Task: estimate the ωB97X-D3(BJ) result for gaseous ReOCl⁻ (doublet, anion of: chlorooxorhenium).
Answer: harmonic vibrational frequency of mode 1 of 4 (ascending order) 16 cm⁻¹, harmonic vibrational frequency of mode 2 of 4 (ascending order) 25 cm⁻¹, harmonic vibrational frequency of mode 3 of 4 (ascending order) 325 cm⁻¹ and harmonic vibrational frequency of mode 4 of 4 (ascending order) 1026 cm⁻¹

Q: What does DFT (LDA) give for an anatase TiO2 supercell of 12 formula units with 2 Ti replaced by Dy and 1 O vacancy (most stable of the configurations tested, unstressed, P1 space group, axes in the ideal anatase setting with a ≤ b) (remark: not checked against measurements; the anatase cell is partly reconstructed; includes local shifts around the defects)?
A: The mean Ti polar displacement ⟨u_a⟩ is 0.045 Å, the b component of the average Ti polar displacement is 0.058 Å, the avg. Ti polar shift ∥ c is 0.107 Å and the ionic polarisation using formal charges is 23.6 μC cm⁻².